[r²SCAN+SOC] Hf2InB2 (#65), (110) face, 9.1 Å thick film: density of electronic states g(E) within roughly 0.2 eV on either side of the Fermi level = 0.344 states/eV per atom
[TM] Sc4CuAu3Ga4 (#6) (remark: doubtful: it includes the strain energy of another functional's geometry): energy relative to the composition-weighted average of ScCuGa and ScAuGa in their Pnma forms = 5.257 meV per atom
[rVV10] NbV3O10 (#6): average volume per atom = 13 Å³/atom
[HSE06] SrAuAg (#62) (remark: doubtful: it includes the strain energy of another functional's geometry): formation energy = -0.5 eV/atom